MnSbF7 (space group Cmcm) | r²SCAN+U | cell volume per atom 13.7 Å³/atom